Simulation summary

a-ZrO2 with a Hf3Lu overlayer by r2SCAN with HSE06 band edges (remark: a learned potential made the glass; doubtful) -> hole barrier 4.26 eV
a-ZrO2 with a BiRe overlayer by r2SCAN with HSE06 band edges (remark: a learned potential made the glass; doubtful) -> hole barrier 3.62 eV
Pd on amorphous Al2O3 by r2SCAN with HSE06 band edges (remark: a learned potential made the glass; doubtful) -> hole barrier 3.34 eV
a-HfO2 with a Hf3Zn overlayer by r2SCAN with HSE06 band edges (remark: a learned potential made the glass; doubtful) -> hole barrier 4.32 eV